Relaxed structures from a DFT study of a Ge dangling bond (backed by three Ge) near the interface of GeO2 on Ge(001)

They can include metastable forms and reference structures, such as a clean host or a free molecule. Learned potentials proposed many of the starting structures, and made any amorphous part.

A reaction's end (Ge124H7O63, charge -1), relaxed in r2SCAN:
194
Lattice="11.3532 0 0 0 11.3532 0 0.4811 -0.3806 28.5721" pbc="T T T"
H 4.348 9.352 0.014
O 8.539 1.73 0.132
O 4.845 5.024 0.088
O 5.803 0.744 0.545
O 3.161 2.835 0.814
O 8.726 8.113 0.78
H 11.216 5.386 1.044
Ge 7.297 1.293 1.331
Ge 2.056 7.425 1.288
Ge 9.801 9.435 1.306
Ge 1.983 1.646 1.433
Ge 7.437 7.019 1.431
Ge 3.896 9.162 1.449
Ge 4.3 4.044 1.459
Ge 10.236 4.34 1.563
Ge 2.955 5.601 2.746
Ge 0.236 8.396 2.662
Ge 8.599 11.089 2.682
Ge 3.089 11.171 2.676
Ge 0.205 2.715 2.781
Ge 5.989 2.806 2.754
Ge 5.779 8.274 2.763
Ge 8.723 5.604 2.954
Ge 10.075 1.216 4.077
Ge 4.541 1.27 4.098
Ge 1.564 9.878 4.141
Ge 1.57 4.173 4.203
Ge 4.421 6.891 4.241
Ge 10.216 7.024 4.223
Ge 7.186 9.762 4.165
Ge 7.293 4.167 4.288
Ge 3.061 2.705 5.515
Ge 8.721 2.667 5.578
Ge 2.994 8.408 5.56
Ge 8.698 8.413 5.57
Ge 0.136 11.235 5.583
Ge 5.867 11.227 5.613
Ge 5.835 5.531 5.687
Ge 0.199 5.568 5.662
Ge 1.596 1.318 6.952
Ge 7.3 1.279 7.03
Ge 10.114 4.115 7.016
Ge 1.621 6.988 7.046
Ge 7.288 6.997 7.01
Ge 4.42 9.812 7.002
Ge 10.086 9.822 7.032
Ge 4.423 4.087 7.051
Ge 2.993 -0.109 8.387
Ge 0.204 2.719 8.424
Ge 5.868 2.687 8.446
Ge 8.684 5.553 8.406
Ge 0.165 8.391 8.436
Ge 5.861 8.407 8.429
Ge 3.025 5.549 8.462
Ge 8.696 11.235 8.477
Ge 4.408 1.283 9.838
Ge 7.279 4.151 9.833
Ge 10.088 6.961 9.85
Ge 1.603 9.819 9.824
Ge 10.144 1.306 9.867
Ge 1.595 4.128 9.882
Ge 4.462 6.976 9.865
Ge 7.257 9.818 9.886
Ge 8.721 2.77 11.24
Ge 0.211 -0.139 11.266
Ge 5.789 -0.128 11.277
Ge 3.032 2.705 11.296
Ge 5.863 5.537 11.28
Ge 11.508 5.553 11.272
Ge 3.034 8.424 11.252
Ge 8.679 8.381 11.29
Ge 7.215 1.381 12.571
Ge 1.598 6.999 12.63
Ge 1.639 1.242 12.714
Ge 4.437 4.145 12.727
Ge 10.117 4.147 12.735
Ge 7.245 6.962 12.716
Ge 10.144 9.802 12.677
Ge 4.395 9.823 12.766
Ge 8.636 -0.048 13.886
Ge 5.867 2.717 14.14
Ge 11.581 2.671 14.081
Ge 2.976 5.594 14.075
Ge 8.693 5.595 14.147
Ge 0.249 8.382 14.125
Ge 5.79 8.355 14.148
Ge 3.004 -0.13 14.278
Ge 7.325 9.847 15.316
Ge 10.073 1.234 15.373
Ge 1.645 4.106 15.484
Ge 7.277 4.165 15.559
Ge 4.269 7.01 15.619
Ge 10.193 6.957 15.551
Ge 4.535 1.261 15.651
Ge 1.573 9.761 15.746
Ge 9.179 8.931 16.575
Ge 10.896 10.754 16.731
Ge 8.965 2.884 16.778
Ge 3.346 3.027 16.925
Ge 11.377 5.266 16.876
Ge 5.649 5.456 16.871
Ge 6.04 11.125 16.9
O 10.134 4.084 17.309
Ge 2.968 8.389 17.322
O 4.508 4.246 17.523
H 6.937 0.623 17.798
O 6.377 6.498 18.123
H 0.617 5.658 18.209
O 8.432 8.815 18.189
O 8.466 2.19 18.332
O 10.778 0.142 18.354
O 2.524 2.448 18.384
Ge 4.726 9.73 18.408
O 2.127 7.445 18.647
O 3.955 11.072 19.266
O 10.712 7.495 19.353
O 6.758 3.978 19.535
Ge 6.373 7.226 19.723
Ge 9.217 8.376 19.687
O 5.577 8.783 19.652
O 1.107 9.759 19.699
Ge 8.257 3.082 19.815
Ge 0.977 8.021 19.86
Ge 11.061 10.795 19.924
Ge 2.602 2.932 20.067
O 9.645 4.071 20.164
O 3.841 4.138 20.262
O 1.117 3.749 20.448
O 7.98 7.412 20.432
O 9.714 9.831 20.535
Ge 5.493 4.44 20.687
Ge 3.992 0.215 20.934
O 5.558 6.173 20.859
O 11.462 0.758 20.956
O 2.852 1.529 21.073
O 8.046 1.967 21.137
O 5.613 0.757 21.285
Ge 10.964 3.94 21.306
O 1.229 7.65 21.546
O 3.586 10.194 21.914
Ge 6.577 1.965 22.091
O 10.925 5.471 22.092
O 5.88 3.575 22.153
Ge 11.207 1.134 22.647
O 10.665 2.789 22.573
O 5.761 8.424 22.809
Ge 0.42 6.769 22.855
O 10.021 0.046 23.246
Ge 4.461 9.513 23.271
O 3.352 2.917 23.616
O 1.275 1.028 23.659
O 6.977 1.603 23.719
O 10.459 7.576 23.708
O 7.736 6.514 23.817
O 1.72 6.275 23.922
H 3.873 3.618 24.027
O 4.673 6.16 24.038
Ge 6.137 7.201 24.058
O 3.221 8.66 24.163
O 5.014 10.896 24.188
Ge 2.057 2.283 24.595
Ge 3.195 6.966 24.604
O 7.894 10.444 24.566
Ge 6.551 0.203 24.674
Ge 9.227 6.831 24.769
Ge 9.492 -0.237 24.904
O 0.921 3.575 24.893
O 9.998 5.32 25.259
O 5.955 8.158 25.509
O 10.58 9.905 25.517
H 9.459 1.014 25.756
O 2.739 1.544 26.018
Ge 11.212 4.34 26.036
O 8.78 7.878 26.096
O 6.332 0.925 26.25
O 3.084 6.718 26.336
O 1.768 10.139 26.557
O 6.925 6.022 26.701
O 10.347 3.015 26.806
Ge 7.131 7.953 26.831
O 11.795 7.73 26.875
Ge 11.538 9.459 26.879
Ge 2.654 0.181 27.092
O 7.054 9.796 27.239
O 0.869 5.102 27.258
Ge 1.716 6.648 27.449
Ge 5.973 -0.25 27.503
O 4.219 10.909 27.527
O 7.824 3.659 28.103
Ge 6.965 5.194 28.208
Ge 9.445 3.025 28.318
H 6.884 7.792 28.346
O 10.842 9.903 28.426
O 1.746 0.699 28.503

A reaction's end (Ge124H7O63, charge -1), relaxed in r2SCAN:
194
Lattice="11.3532 0 0 0 11.3532 0 0.4811 -0.3806 28.5721" pbc="T T T"
O 5.034 4.866 0.133
O 5.796 0.53 0.59
O 8.799 8.161 0.656
O 3.18 2.852 0.807
H 11.133 5.403 0.99
Ge 1.985 7.405 1.248
Ge 7.215 1.343 1.326
Ge 9.849 9.471 1.297
Ge 3.781 9.124 1.356
Ge 2.003 1.66 1.45
Ge 4.298 4.04 1.522
Ge 10.184 4.337 1.529
Ge 7.653 7.081 1.533
H 6.598 7.987 2.174
Ge 8.634 11.168 2.635
Ge 2.941 5.639 2.738
Ge 0.217 8.387 2.686
Ge 3.074 11.14 2.688
Ge 0.193 2.755 2.752
Ge 5.917 2.779 2.837
Ge 8.781 5.583 3.032
Ge 5.022 9.085 3.455
Ge 10.079 1.268 4.083
Ge 4.478 1.248 4.164
Ge 1.554 4.212 4.204
Ge 7.245 9.844 4.176
Ge 1.547 9.868 4.169
Ge 7.263 4.171 4.307
Ge 4.364 6.91 4.287
Ge 10.248 7.03 4.289
Ge 3.039 2.757 5.531
Ge 8.711 2.693 5.6
Ge 2.936 8.397 5.628
Ge 8.723 8.452 5.574
Ge 0.117 11.257 5.586
Ge 0.222 5.578 5.716
Ge 5.817 5.559 5.699
Ge 5.894 11.262 5.655
Ge 1.581 1.347 6.958
Ge 10.104 4.138 7.036
Ge 7.277 7.042 7.006
Ge 4.41 9.831 7.004
Ge 7.273 1.342 7.079
Ge 4.392 4.135 7.079
Ge 1.571 7.024 7.138
Ge 10.072 9.86 7.064
Ge 2.983 -0.087 8.392
Ge 0.186 2.731 8.443
Ge 8.664 5.59 8.411
Ge 5.838 8.43 8.443
Ge 8.671 -0.08 8.5
Ge 5.841 2.744 8.481
Ge 3.002 5.583 8.508
Ge 11.469 8.425 8.498
Ge 4.388 1.308 9.849
Ge 1.591 9.849 9.844
Ge 10.13 1.327 9.891
Ge 1.576 4.143 9.903
Ge 7.262 4.197 9.855
Ge 4.453 7.002 9.895
Ge 10.049 6.985 9.886
Ge 7.237 9.839 9.899
Ge 0.198 -0.117 11.288
Ge 5.769 -0.107 11.287
Ge 3.014 2.723 11.313
Ge 8.704 2.8 11.251
Ge 5.848 5.566 11.312
Ge 11.488 5.573 11.289
Ge 8.646 8.403 11.318
Ge 3.022 8.453 11.272
Ge 7.2 1.404 12.575
Ge 1.585 7.018 12.643
Ge 1.624 1.266 12.732
Ge 4.42 4.16 12.744
Ge 7.227 6.985 12.749
Ge 10.126 9.817 12.69
Ge 10.099 4.17 12.755
Ge 4.379 9.846 12.784
Ge 8.623 -0.026 13.889
Ge 5.851 2.729 14.15
Ge 11.567 2.694 14.094
Ge 2.961 5.61 14.091
Ge 11.579 8.391 14.136
Ge 8.676 5.612 14.173
Ge 5.776 8.381 14.166
Ge 2.989 -0.106 14.288
Ge 7.316 9.872 15.323
Ge 10.063 1.25 15.375
Ge 1.625 4.125 15.503
Ge 7.259 4.17 15.574
Ge 4.269 7.023 15.628
Ge 10.179 6.968 15.579
Ge 4.523 1.273 15.663
Ge 1.555 9.78 15.736
Ge 9.166 8.952 16.582
Ge 10.888 10.772 16.734
Ge 8.946 2.881 16.787
Ge 6.027 -0.219 16.912
Ge 3.337 3.043 16.924
Ge 11.351 5.266 16.907
Ge 5.638 5.462 16.889
O 10.104 4.085 17.336
Ge 2.948 8.399 17.284
O 4.487 4.264 17.546
H 6.907 0.622 17.835
O 6.399 6.43 18.185
O 8.401 8.838 18.195
O 8.465 2.143 18.335
H 0.581 5.628 18.253
O 10.798 0.167 18.361
O 2.528 2.46 18.394
Ge 4.702 9.718 18.387
O 2.098 7.431 18.59
O 10.679 7.502 19.347
O 3.947 11.071 19.256
O 6.735 3.885 19.556
O 5.507 8.739 19.644
Ge 6.361 7.218 19.75
Ge 9.198 8.404 19.685
O 1.109 9.745 19.687
Ge 8.242 3.003 19.828
Ge 0.963 8.007 19.805
Ge 11.076 10.796 19.916
Ge 2.61 2.949 20.067
O 9.624 3.995 20.19
O 3.842 4.16 20.308
O 1.119 3.747 20.462
O 7.961 7.465 20.463
O 9.719 9.851 20.534
Ge 5.507 4.4 20.716
Ge 3.965 0.21 20.917
O 5.644 6.127 20.934
O 11.502 0.737 20.969
O 2.862 1.548 21.073
O 8.035 1.893 21.162
O 5.594 0.688 21.336
Ge 10.958 3.885 21.31
O 1.26 7.591 21.477
O 3.49 10.211 21.902
Ge 6.566 1.904 22.117
O 10.893 5.433 22.066
O 5.889 3.522 22.183
O 10.694 2.744 22.599
O 5.677 8.404 22.571
Ge 11.258 1.094 22.662
Ge 0.44 6.724 22.773
Ge 4.413 9.481 23.188
O 10.086 -0.022 23.256
O 3.397 2.883 23.571
O 10.464 7.555 23.605
O 1.322 0.983 23.678
O 7.713 6.419 23.669
O 6.963 1.525 23.755
Ge 6.122 7.168 23.762
O 4.687 6.124 23.95
O 1.724 6.222 23.851
H 3.947 3.56 23.982
O 3.229 8.598 24.121
O 5.017 10.818 24.141
Ge 3.193 6.902 24.55
Ge 2.131 2.245 24.586
Ge 9.248 6.707 24.578
O 7.924 10.354 24.59
Ge 6.554 0.087 24.653
Ge 9.515 -0.271 24.899
O 0.992 3.53 24.881
O 10.025 5.205 25.042
O 6.046 8.232 25.165
O 10.434 9.795 25.605
H 9.467 0.998 25.722
O 2.89 1.546 25.995
Ge 11.208 4.283 25.956
O 8.756 7.61 26.004
O 6.424 0.653 26.301
O 3.087 6.614 26.269
O 1.695 10.296 26.377
Ge 7.117 7.998 26.515
O 10.372 2.969 26.771
O 0.533 7.765 26.768
Ge 11.583 9.475 26.855
Ge 2.691 0.187 27.069
O 0.776 5.121 27.186
O 6.424 6.575 27.239
Ge 1.711 6.61 27.402
O 4.206 10.738 27.445
O 6.96 9.447 27.482
O 8.111 4.288 27.603
Ge 5.947 10.905 27.566
Ge 9.356 3.188 28.205
Ge 6.998 5.395 28.409
O 10.98 9.92 28.437
O 1.815 0.697 28.487
O 8.603 1.614 28.51
H 4.944 8.754 28.566

A reaction's end (Ge124H7O63, charge -1), relaxed in r2SCAN:
194
Lattice="11.3532 0 0 0 11.3532 0 0.4811 -0.3806 28.5721" pbc="T T T"
O 1.306 1.037 0.008
O 5.067 4.799 0.148
O 5.764 0.673 0.516
H 7.122 9.787 0.646
O 3.176 2.829 0.867
O 8.732 8.116 0.874
H 11.185 5.428 1.06
Ge 4.052 9.304 1.114
Ge 2.139 7.532 1.249
Ge 7.206 1.4 1.306
H 6.916 9.994 1.328
Ge 9.829 9.451 1.381
Ge 2.03 1.615 1.519
Ge 4.291 4.038 1.553
Ge 10.223 4.352 1.555
Ge 7.485 7.118 1.747
Ge 2.943 5.673 2.729
Ge 0.275 8.38 2.675
Ge 3.165 11.111 2.697
Ge 8.629 11.21 2.667
Ge 0.218 2.74 2.787
Ge 5.704 8.418 2.835
Ge 5.921 2.789 2.866
Ge 8.777 5.572 3.064
Ge 10.093 1.268 4.118
Ge 4.497 1.247 4.183
Ge 1.586 4.215 4.203
Ge 1.581 9.89 4.153
Ge 7.209 9.851 4.188
Ge 7.287 4.153 4.347
Ge 4.422 6.927 4.258
Ge 10.254 7.05 4.281
Ge 3.045 2.734 5.549
Ge 8.731 2.681 5.635
Ge 2.992 8.423 5.587
Ge 8.709 8.463 5.582
Ge 0.141 11.243 5.596
Ge 5.824 5.55 5.707
Ge 0.232 5.587 5.704
Ge 5.883 11.256 5.676
Ge 1.588 1.333 6.975
Ge 10.127 4.141 7.048
Ge 7.288 7.027 7.012
Ge 4.426 9.821 7.029
Ge 7.305 1.304 7.085
Ge 4.418 4.11 7.082
Ge 1.636 7.012 7.089
Ge 10.094 9.848 7.063
Ge 2.996 -0.093 8.404
Ge 8.685 5.585 8.418
Ge 8.698 -0.104 8.514
Ge 0.202 2.729 8.454
Ge 5.865 2.714 8.479
Ge 3.031 5.568 8.5
Ge 0.169 8.412 8.465
Ge 5.86 8.416 8.453
Ge 1.608 9.838 9.847
Ge 4.408 1.298 9.858
Ge 10.144 1.322 9.898
Ge 1.595 4.142 9.906
Ge 7.281 4.181 9.852
Ge 4.467 6.992 9.899
Ge 10.089 6.98 9.87
Ge 7.254 9.829 9.91
Ge 0.213 -0.125 11.29
Ge 5.785 -0.117 11.296
Ge 3.031 2.717 11.313
Ge 8.718 2.792 11.259
Ge 5.866 5.552 11.309
Ge 11.505 5.567 11.293
Ge 3.033 8.441 11.277
Ge 8.677 8.392 11.309
Ge 7.212 1.398 12.582
Ge 1.595 7.012 12.65
Ge 1.639 1.258 12.732
Ge 4.433 4.154 12.744
Ge 7.25 6.974 12.739
Ge 10.14 9.81 12.691
Ge 10.114 4.163 12.757
Ge 4.393 9.836 12.788
Ge 8.635 -0.035 13.89
Ge 11.579 2.685 14.094
Ge 2.973 5.602 14.091
Ge 11.588 8.387 14.142
Ge 5.859 2.723 14.153
Ge 8.691 5.607 14.175
Ge 5.793 8.369 14.161
Ge 3.001 -0.115 14.291
Ge 7.325 9.864 15.322
Ge 10.073 1.242 15.375
Ge 1.635 4.121 15.502
Ge 7.265 4.171 15.571
Ge 4.278 7.016 15.625
Ge 10.188 6.966 15.587
Ge 4.531 1.267 15.667
Ge 1.559 9.778 15.742
Ge 9.171 8.95 16.589
Ge 10.893 10.771 16.747
Ge 8.95 2.877 16.774
Ge 3.339 3.037 16.926
Ge 11.36 5.258 16.908
Ge 5.643 5.456 16.891
Ge 6.032 11.122 16.911
O 10.111 4.076 17.325
Ge 2.948 8.388 17.284
O 4.493 4.255 17.543
H 6.909 0.603 17.84
O 6.39 6.434 18.186
O 8.393 8.843 18.197
O 8.453 2.141 18.316
H 0.588 5.606 18.259
O 10.797 0.169 18.373
O 2.515 2.467 18.393
Ge 4.696 9.713 18.383
O 2.093 7.419 18.586
O 3.933 11.07 19.237
O 10.668 7.499 19.323
O 6.725 3.888 19.539
O 5.502 8.741 19.644
Ge 9.192 8.402 19.683
O 1.104 9.733 19.67
Ge 8.232 3.002 19.81
Ge 6.356 7.22 19.753
Ge 0.95 7.995 19.797
Ge 11.079 10.789 19.926
Ge 2.599 2.954 20.067
O 9.619 3.984 20.169
O 3.827 4.173 20.293
O 1.107 3.743 20.477
O 7.956 7.464 20.464
O 9.721 9.842 20.538
Ge 5.495 4.397 20.701
Ge 3.954 0.206 20.901
O 5.644 6.123 20.936
O 11.518 0.711 20.994
O 2.869 1.556 21.072
O 8.023 1.885 21.135
O 5.589 0.672 21.309
Ge 10.937 3.875 21.31
O 1.218 7.584 21.473
O 3.474 10.204 21.877
Ge 6.554 1.894 22.09
O 10.853 5.424 22.061
O 5.87 3.509 22.161
O 5.649 8.389 22.548
O 10.653 2.727 22.587
Ge 11.241 1.086 22.68
Ge 11.734 6.728 22.769
Ge 4.39 9.469 23.169
O 10.082 -0.042 23.275
O 3.396 2.869 23.623
O 7.663 6.385 23.643
O 10.389 7.564 23.572
O 1.304 1.007 23.699
O 6.956 1.52 23.723
Ge 6.063 7.118 23.714
O 4.609 6.092 23.878
O 1.654 6.242 23.863
H 3.908 3.593 24.005
O 3.189 8.595 24.087
O 4.994 10.806 24.12
Ge 3.148 6.902 24.529
Ge 6.521 0.097 24.633
Ge 2.088 2.28 24.614
Ge 9.186 6.712 24.563
O 7.881 10.352 24.572
Ge 9.478 -0.298 24.908
O 0.954 3.58 24.853
O 10.01 5.244 25.045
O 5.938 8.135 25.146
O 10.359 9.746 25.626
H 9.437 0.969 25.737
Ge 11.204 4.338 25.962
O 8.655 7.593 25.988
O 2.764 1.617 26.081
O 3.079 6.624 26.248
O 6.348 0.71 26.257
O 1.573 10.364 26.4
Ge 7.017 7.988 26.495
O 10.36 3.027 26.773
O 0.536 7.776 26.807
Ge 11.507 9.467 26.89
Ge 2.602 0.218 27.104
O 0.79 5.147 27.198
O 6.873 9.518 27.328
Ge 1.74 6.634 27.432
O 6.364 6.65 27.387
O 4.134 10.764 27.402
Ge 5.869 10.967 27.529
O 8.165 4.426 27.671
Ge 9.378 3.265 28.225
O 8.607 1.7 28.519
Ge 6.98 5.436 28.511
O 10.839 9.88 28.456

A reaction's end (Ge124H7O63, charge -1), relaxed in HSE06:
194
Lattice="11.3532 0 0 0 11.3532 0 0.4811 -0.3806 28.5721" pbc="T T T"
O 1.367 1.06 0.042
O 8.163 1.993 0.029
O 5.05 4.898 0.29
H 4.42 9.368 0.314
O 5.846 0.472 0.546
H 11.287 5.362 0.924
O 8.727 8.207 0.869
O 3.236 2.856 0.955
Ge 7.233 1.265 1.346
Ge 9.997 9.348 1.411
Ge 10.314 4.339 1.523
Ge 2.226 7.349 1.481
Ge 2.074 1.649 1.551
Ge 4.341 4.054 1.677
Ge 7.564 7.129 1.721
Ge 3.945 9.142 1.744
Ge 8.747 11.139 2.65
Ge 0.289 2.763 2.834
Ge 0.389 8.31 2.846
Ge 3.153 11.195 2.84
Ge 5.996 2.735 2.888
Ge 3.081 5.647 3.013
Ge 8.872 5.579 3.04
Ge 5.894 8.367 2.986
Ge 10.167 1.252 4.13
Ge 4.576 1.259 4.273
Ge 7.387 4.136 4.338
Ge 1.662 4.168 4.329
Ge 1.612 9.897 4.27
Ge 7.356 9.851 4.255
Ge 4.594 6.896 4.432
Ge 10.311 7.014 4.368
Ge 8.814 2.67 5.648
Ge 3.084 8.42 5.643
Ge 0.205 -0.074 5.677
Ge 3.119 2.706 5.653
Ge 8.793 8.436 5.666
Ge 5.973 11.238 5.72
Ge 5.997 5.514 5.81
Ge 0.29 5.556 5.784
Ge 1.659 1.327 7.069
Ge 7.385 1.306 7.115
Ge 4.512 4.103 7.135
Ge 10.192 4.11 7.106
Ge 1.714 7.005 7.127
Ge 7.402 7.013 7.113
Ge 4.509 9.81 7.081
Ge 10.174 9.847 7.116
Ge 3.073 -0.111 8.456
Ge 0.27 2.725 8.519
Ge 5.942 2.7 8.523
Ge 3.11 5.564 8.533
Ge 8.785 5.566 8.491
Ge 0.25 8.407 8.502
Ge 5.932 8.4 8.502
Ge 8.767 -0.108 8.55
Ge 4.476 1.29 9.893
Ge 10.207 1.311 9.941
Ge 1.665 4.149 9.94
Ge 7.347 4.173 9.89
Ge 4.531 6.986 9.939
Ge 10.18 6.975 9.914
Ge 1.679 9.827 9.887
Ge 7.32 9.825 9.939
Ge 0.273 -0.14 11.321
Ge 5.849 -0.125 11.32
Ge 3.088 2.711 11.331
Ge 8.782 2.788 11.288
Ge 5.925 5.54 11.337
Ge 0.23 5.568 11.333
Ge 3.094 8.43 11.309
Ge 8.743 8.384 11.323
Ge 7.269 1.397 12.592
Ge 1.691 1.259 12.745
Ge 1.654 7.016 12.684
Ge 7.315 6.968 12.746
Ge 10.191 9.796 12.711
Ge 4.48 4.146 12.758
Ge 10.175 4.163 12.777
Ge 4.448 9.836 12.799
Ge 8.684 -0.04 13.891
Ge 0.274 2.682 14.107
Ge 5.904 2.712 14.147
Ge 3.021 5.594 14.102
Ge 5.851 8.361 14.149
Ge 8.75 5.608 14.185
Ge 0.273 8.377 14.163
Ge 3.048 -0.114 14.288
Ge 7.36 9.87 15.308
Ge 10.107 1.244 15.376
Ge 1.668 4.127 15.51
Ge 7.299 4.17 15.546
Ge 4.338 7.019 15.6
Ge 10.229 6.962 15.62
Ge 4.576 1.263 15.654
Ge 1.588 9.796 15.72
Ge 9.206 8.97 16.572
Ge 10.933 10.787 16.749
Ge 8.943 2.856 16.759
Ge 3.383 3.033 16.89
Ge 11.373 5.222 16.934
Ge 5.684 5.452 16.864
Ge 6.046 11.101 16.905
Ge 2.967 8.373 17.204
O 10.115 4.04 17.29
O 4.534 4.25 17.493
H 6.912 0.561 17.858
O 6.445 6.404 18.163
O 8.386 8.911 18.161
O 8.371 2.108 18.269
H 0.583 5.486 18.312
Ge 4.673 9.703 18.346
O 10.839 0.171 18.385
O 2.572 2.451 18.353
O 2.059 7.33 18.4
O 10.603 7.468 19.146
O 3.917 11.059 19.205
O 6.686 3.865 19.532
O 1.111 9.619 19.466
Ge 0.904 7.896 19.592
Ge 9.183 8.405 19.617
O 5.484 8.712 19.579
Ge 6.363 7.216 19.705
Ge 8.16 2.936 19.778
Ge 11.162 10.709 19.882
Ge 2.613 2.983 20.006
O 9.603 3.833 20.09
O 3.787 4.251 20.22
O 1.074 3.67 20.395
O 7.953 7.487 20.413
O 9.8 9.783 20.501
Ge 5.452 4.416 20.662
Ge 3.937 0.218 20.855
O 5.649 6.132 20.888
O 0.398 0.475 21.036
O 2.97 1.642 21.047
O 7.938 1.873 21.141
Ge 10.908 3.732 21.23
O 5.568 0.608 21.325
O 1.095 7.482 21.266
O 3.401 10.254 21.843
O 10.76 5.274 21.972
Ge 6.463 1.893 22.077
O 5.765 3.491 22.102
O 10.662 2.525 22.455
O 5.583 8.449 22.499
Ge 11.625 6.635 22.561
Ge 11.398 0.957 22.671
Ge 4.305 9.494 23.115
O 10.346 -0.213 23.385
O 10.3 7.447 23.398
O 7.549 6.381 23.466
O 1.481 1.037 23.641
O 1.601 6.14 23.557
Ge 5.985 7.141 23.609
O 6.754 1.569 23.742
O 4.559 6.091 23.709
O 3.353 3.087 23.769
O 3.098 8.547 23.934
O 4.908 10.76 24.152
H 3.98 3.603 24.281
Ge 3.049 6.834 24.253
Ge 9.067 6.631 24.372
O 7.85 10.445 24.413
Ge 6.432 0.093 24.609
Ge 2.08 2.319 24.663
Ge 9.364 -0.081 24.834
O 0.764 3.451 24.821
O 9.693 5.05 24.793
O 5.895 8.071 25.095
H 9.141 1.356 25.244
Ge 10.899 4.234 25.772
O 8.625 7.601 25.771
O 2.789 6.513 25.934
O 11.661 8.058 25.98
O 2.766 1.669 26.128
O 10.027 10.378 26.169
O 6.359 0.598 26.273
O 1.542 10.482 26.342
Ge 7.013 7.921 26.413
O 10.212 2.95 26.733
Ge 1.267 6.811 26.777
Ge 11.445 9.607 26.767
O 11.637 5.363 26.856
Ge 2.623 0.239 27.122
O 6.45 6.522 27.26
O 6.813 9.37 27.359
O 4.135 10.761 27.438
Ge 5.884 10.858 27.546
O 8.129 4.322 27.797
H 1.625 7.167 28.202
Ge 9.374 3.179 28.271
Ge 6.989 5.44 28.53
O 11.314 9.461 28.498
